DFT results

compound  space group  method  net magnetization [μB per atom]
HgSiSe3  C2221  r2SCAN  0.0